Computed values

Within r2SCAN+rVV10, MoCl5 adsorbed on bare (110) face of NiAl (0.92 nm² supercell) is found to have a minimum interatomic distance between Cl of the adsorbed molecule and Al of the substrate surface of 2.30 angstrom, a minimum interatomic distance between Mo of the adsorbed molecule and Ni of the substrate surface of 2.59 angstrom, a minimum interatomic distance between Mo of the adsorbed molecule and Al of the substrate surface of 3.30 angstrom, a max. Δd/d<sub>0</sub> of the molecule's Mo-Cl bonds on adsorption of 11 % and a net charge of the adsorbed molecule by Bader charge analysis of -1.92 e.

Zr on Hf's site next to interstitial H in monoclinic HfO2 (P21/c) (net spin 1 μB at charge 0 and 0 μB at charge -1, in a metastable form at charge 0) was studied in HSE06 + one-dimensional multiphonon theory (remark: one charge is never the lowest (negative U); the host also self-traps holes; other routes probably dominate; near or past the s-wave limit, so it only shows fast capture; depends on where the coupling is taken; such values missed their lab check badly, and real capture can be far faster), where its hole capture cross-section σ<sub>p</sub> at 300 K via direct multiphonon emission, defect charge q = -1 before capture equals 6.6e-16 cm², its hole capture cross-section σ<sub>p</sub> at 150 K via direct multiphonon emission, defect charge q = -1 before capture equals 6.1e-16 cm², its hole capture cross-section σ<sub>p</sub> at 450 K via direct multiphonon emission, defect charge q = -1 before capture equals 1.1e-15 cm², its direct multiphonon rate coefficient for hole capture at T = 300 K into the defect with initial charge q = -1 equals 4.4e-09 cm³/s and its thermal activation energy of σ<sub>p</sub> near 300 K, hole capture by the defect in charge state -1 equals 0.02 eV.

Within r2SCAN+rVV10//rev-vdW-DF2, Ni/Si-terminated NiSi(111) with adsorbed CH<sub>3</sub>C (remark: the same calculation in rev-vdW-DF2 missed its lab check) is found to have a ΔE<sub>f</sub> [CH<sub>4</sub>(g)/H<sub>2</sub>(g) reference] of 1.65 eV.

A Si vacancy in Si<sub>2</sub>N<sub>2</sub>O (Cmc2<sub>1</sub>, orthorhombic) (charge +1, spin 1/2, about C1 symmetry, nucleus: N with 2 N at 1.29 to 1.31 Å, part of the defect, 2.8 Å from the atom with the most spin) was studied in DD-PBE0 on HSE06 geometries (remark: the state is in doubt), where its isotropic ¹⁴N hfcc equals 0.92 MHz, its axial part b of the ¹⁴N hyperfine interaction (A∥ = a<sub>iso</sub> + 2b) equals 0.22 MHz, its ¹⁴N quadrupole coupling constant e²qQ/h equals -7.00 MHz and its site spin magnetisation (Voronoi-cell integration) equals 0.002 electrons.

Within transition-state theory on rev-vdW-DF2//r2SCAN+rVV10, the reaction [C2F3O2]* + Hf(NMe2)4 → NMe2* + [C2F3O2]Hf(NMe2)3* (Hf(NMe2)4 = tetrakis(dimethylamido)hafnium) at a full inhibitor layer of CF3COOH (bound by CF3COOH → C2O2F3* + ½ H2; 6.1 per nm²) on bare Cu(111) (1.48 nm² cell, gas at 10 Pa) (remark: not checked against measurements; a lower path may exist; from a constrained structure, not a true saddle; the adsorbed precursor is ionized, so this holds only at about one per cell; the final products' energy is unknown; with estimated vibrations) is found to have a log₁₀ of the net reaction rate per surface site (s⁻¹) at 150 °C, side reactions ignored of -59.9, a log₁₀ of the net reaction rate per surface site (s⁻¹) at 250 °C, side reactions ignored of -49.5 and a log₁₀ of the net reaction rate per surface site (s⁻¹) at 350 °C, side reactions ignored of -42.4.

The etch step (*Si)GeCl3 + H2O(g) → *SiH + GeCl3(OH)(g) (H2O breaking the last Ge-Si back bond) on Si(111) surface with each topmost Si atom bonded to one H atom (1.15 nm² surface cell) was studied in HSE06-D3(BJ)//r2SCAN+rVV10 with a ωB97M-V cluster correction (remark: not checked against measurements), where its ΔE<sub>ads</sub> prior to reaction (< 0 when bound) equals -0.23 eV, its ΔE<sub>rxn</sub> with reactants and products at infinite separation equals 0.64 eV, its ΔE (separated reactants → adsorbed products) equals 0.25 eV and its desorption energy of the gas-phase product equals 0.39 eV.

the Σ5 (310)[001] symmetric tilt grain boundary in rock-salt ZrN was studied in r2SCAN + Landauer transport (remark: this method missed its lab check on pure metals' clean boundaries; may not be converged), where its specific resistance equals 1.31 fΩ m², its mean reflection coefficient for electrons equals 58.8 % and its ballistic Landauer conductance per unit area equals 0.4483 ×10¹⁵ S/m².

Within HSE06, OsTaTe<sub>4</sub> (Pmn2<sub>1</sub>, orthorhombic) (crystal structure from r²SCAN, cell edges a, b, c in order of increasing length) (remark: without dispersion, so weakly bound layers or chains may lie too far apart) is found to have a mean Fermi velocity v<sub>F</sub> of 3.70 ×10⁵ m/s.

Aniline adsorbed on Ru(0001), with a full layer of H in fcc hollows (1.01 nm² cell) was studied in r2SCAN+rVV10 (remark: not checked against measurements), where its non-dissociative adsorption energy (negative if bound) equals -0.82 eV.

Within PBE0-D3(BJ)/SMD//B3LYP-D4, the aqueous reaction H13FSi9 (SMILES F[Si]12[SiH2][SiH]3[SiH2][SiH]([SiH2][SiH]1[SiH2]3)[SiH2]2) + H2O → H15FOSi9 (SMILES O[Si]1(F)[SiH2][SiH]2[SiH2][SiH]([SiH3])[SiH2][SiH]1[SiH2]2) (non-ionized species at 1 mol·L⁻¹ in pure water, solvent not modeled explicitly) (remark: checked against only a few measurements) is found to have a ΔG at 25 °C of -53.9 kJ/mol.

a tetragonal BaTiO<sub>3</sub>(001) thin film (space group P4mm) with palladium (001) top and bottom electrodes shorted together (16 cation planes thick, ending in TiO2 below and BaO above, fcc Pd strained to fit the film, abrupt single-domain model, polarized toward the top interface) was studied in r2SCAN+rVV10 (remark: not checked against measurements), where its normalized out-of-plane polarization P/P<sub>bulk</sub> in the middle of the film equals 103 %.

polar o-Hf<sub>0.5</sub>Zr<sub>0.5</sub>O<sub>2</sub> with 3.12% of the cations replaced by Mg and 1.56% of the O sites left vacant as compensation (in-plane lattice fixed to the polar phase's (111) plane at -2% biaxial strain, most stable orientation of this phase, one Zr<sub>16</sub>Hf<sub>15</sub>MgO<sub>63</sub> special quasirandom structure) was studied in r2SCAN+rVV10, where its mean Mg charge state from Bader partitioning, positive for electron loss equals 1.77 e, its mean Hf charge state from Bader partitioning, positive for electron loss equals 2.72 e, its mean Zr charge state from Bader partitioning, positive for electron loss equals 2.69 e and its mean O charge state from Bader partitioning, positive for electron loss equals -1.36 e.

Within r2SCAN + Boltzmann transport with a constant relaxation time, Ag<sub>3</sub>Ca<sub>5</sub> (I4/mcm, tetragonal) (at the r2SCAN equilibrium geometry) (remark: this method missed its lab check on Hall coefficients for a constant mean free path) is found to have an ordinary Hall coefficient R<sub>0</sub> at 295 K in a weak field parallel to a (negative for electron-like carriers) of -10.4 ×10⁻¹⁰ m³/C, a weak-field ordinary Hall constant at 295 K for a c-axis field (positive if hole-like) of -5.87 ×10⁻¹⁰ m³/C and an ordinary Hall effect (OHE) coefficient averaged over orientations at 295 K (weak field, negative for electrons) of -8.87 ×10⁻¹⁰ m³/C.

A Cl atom (bonded to Mo, and to Si of the surface) of intact adsorbed MoOCl4 on surface of dried amorphous SiO<sub>2</sub>, with exposed Si atoms under strain and 1.4 free OH per square nanometre (0.69 nm⁻² coverage) was studied in PBEsol ΔSCF on r2SCAN+rVV10 geometries (remark: its lab check passed, but had no case like this; one small patch, and a learned potential made the glass; the surface is metastable, as it has a lower form; at best metastable, as a reacted form is lower), where its Cl 2p3/2 XPS binding energy referred to the vacuum level of the surface before adsorption and calibrated to a single measured peak equals 206.21 eV.

A N dopant on an O site in anatase (TiO<sub>2</sub>) (charge -1, C2v symmetry, atom: the defect's N, with 3 Ti as neighbours) was studied in r2SCAN, where its on-site force constant along the stiffest axis (all other atoms fixed) equals 33.1 eV/Å², its self-force constant along the middle principal axis with the rest of the lattice frozen equals 18.0 eV/Å² and its on-site force constant along the softest direction (all other atoms fixed) equals 4.64 eV/Å².

A S dopant on a F site in fluorite CaF<sub>2</sub> (atoms exchanged with reservoirs of the pure elements) was studied in r2SCAN with HSE06 band edges (remark: not checked against measurements), where its defect formation energy at mid-gap equals 7.49 eV and its defect charge state q (E<sub>F</sub> at midgap) equals 0.00 e.

Within r2SCAN-D4//ωB97X-D3(BJ), the gas-phase dissociative electron attachment e⁻ + InCpMe2 → InMe2⁻ + Cp (remark: not checked against measurements) is found to have a thermodynamic threshold energy at 0 K of 1.27 eV.

the reaction Ir(chd)* + O* → Ir(cyclo[CH2CHCHCHCHCH])* + OH* on Ir(111) (chd: 1,3-cyclohexadiene) was studied in harmonic transition-state theory on optB88-vdW//rev-vdW-DF2 (remark: the same calculation in rev-vdW-DF2 missed its lab check on barriers), where its log10 of the forward rate constant in site⁻¹ s⁻¹ at 200 °C and unit coverages equals 2.0, its log10 of the forward rate constant in site⁻¹ s⁻¹ at 300 °C and unit coverages equals 3.9, its log10 of the forward rate constant in site⁻¹ s⁻¹ at 400 °C and unit coverages equals 5.2 and its log10 of the backward rate constant in site⁻¹ s⁻¹ at 300 °C and unit coverages equals 5.5.

a free-standing (001) slab of monoclinic (P21/c) ZrO<sub>2</sub> with 6 cation layers (with 1 adsorbed HF per face in a 27 Å² surface unit cell) was studied in LDA on r2SCAN+rVV10 geometries (remark: not checked against measurements), where its surface formation energy (mean of both faces, relative to the crystal and free HF at 0 K) equals 0.13 J m⁻², its formation energy relative to monoclinic P21/c bulk and gas-phase HF at 0 K equals 37.2 meV per cation and its integral adsorption energy per HF, starting from the uncovered film (negative for exothermic uptake) equals -2.859 eV.

The Sn–vacancy complex (Sn<sub>Ga</sub>–V<sub>Ga</sub>) in ZnGaInO<sub>4</sub> (P2/m, monoclinic) (Ga and Zn ordered in rows, charge -2, atom: Zn with 5 O at 1.97 to 2.08 Å, 3.1 Å from the defect) was studied in HSE06 ΔSCF on r2SCAN geometries (remark: such values missed their lab check, which had only other elements), where its ΔE<sub>B</sub>(Zn 2p) relative to the perfect crystal equals -1.10 eV.

Within r2SCAN + T-matrix and Boltzmann transport, N on a lattice site in diamond-cubic Ge (charge state -1, free-carrier scattering neglected, defect concentration 1 × 10²⁰ cm⁻³) (remark: this method missed its lab check on dopants that give free carriers; sensitive to a small gap between the defect's levels) is found to have a 300 K lattice thermal conductivity with phonon MFPs boundary-limited to 20 nm of 7.22 W/m-K, a 300 K lattice thermal conductivity with phonon MFPs boundary-limited to 100 nm of 14.5 W/m-K and a 300 K lattice thermal conductivity with phonon MFPs boundary-limited to 1000 nm of 24.7 W/m-K.

the gas-phase dissociative electron attachment e⁻ + TiCp(NH2) → Ti(NH2) + Cp⁻ was studied in CCSD(T)//ωB97X-D3(BJ) (remark: not checked against measurements), where its thermodynamic threshold energy at 0 K equals 2.87 eV.

the surface reaction C<sub>2</sub>H<sub>5</sub>* → C<sub>2</sub>H<sub>4</sub>* + H* on the Ni-terminated δ-Ni<sub>2</sub>Si(100) surface (axes b < a < c) was studied in optB88-vdW//rev-vdW-DF2 (remark: not checked against measurements), where its surface reaction energy ΔE, each adsorbate in its own cell equals -0.11 eV.

Within PBE0-D3(BJ)/SMD//B3LYP-D4 with no outer waters, the aqueous conversion of [HfCl2(H2O)5]²⁺ (distorted pentagonal bipyramidal, singlet) to [HfCl2(H2O)6]²⁺ (dodecahedral, singlet) (water in the balanced reaction taken as liquid) (remark: not checked against measurements) is found to have a change in standard Gibbs free energy at 25 °C of 4.3 kJ/mol.